DFT results

Ca2CeZrP4 [#10] / r2SCAN / E_g (r2SCAN, no SOC): 0.29 eV
ZrTiSnO6 [#102] / r2SCAN / E_g (r2SCAN, no SOC): 2.51 eV
RaCa2MgSi2O8 [#147] / r2SCAN / E_g (r2SCAN, no SOC): 5.77 eV
C36H44 [#2] / r2SCAN / E_g (r2SCAN, no SOC): 2.47 eV
LiTlPbO4 [Imma] / r2SCAN / E_g (r2SCAN, no SOC): 1.10 eV
Ba4Mg(CN2)4F2 [#14] / r2SCAN / E_g (r2SCAN, no SOC): 4.18 eV
C16H11NO2 [#2] / r2SCAN / E_g (r2SCAN, no SOC): 2.49 eV
LiGaF4 [#65] / r2SCAN / E_g (r2SCAN, no SOC): 6.62 eV
Mg6SeS5 [#12] / r2SCAN / E_g (r2SCAN, no SOC): 3.23 eV
NaBaZr2F11 [#88] / r2SCAN / E_g (r2SCAN, no SOC): 6.67 eV
6H-carborundum [#186] / r2SCAN / E_g (r2SCAN, no SOC): 2.39 eV; vs experiment: band gap 2.86 eV (α (mainly 6H), 298 K)
MgTeCl6 [#12] / r2SCAN / E_g (r2SCAN, no SOC): 2.73 eV